Task: estimate the SevenNet-l3i5+D3(BJ) (machine-learned potential) result for In3GaO6 (space group R3).
Answer: average volume per atom 12.2 A^3/atom

Task: estimate the PBE+D3(BJ) result for WReSe4 (space group P-6m2).
Answer: average volume per atom 19.6 A^3/atom

Task: estimate the PBE+D3(BJ) result for ordered AlSb$_{0.5}$As$_{0.5}$ (space group P-4m2, tetragonal).
Answer: average volume per atom 25.9 A^3/atom

Task: estimate the DFT (LDA) result for LaMn$_{2}$Ge$_{2}$ (space group I4/mmm, tetragonal).
Answer: average volume per atom 17.0 A^3/atom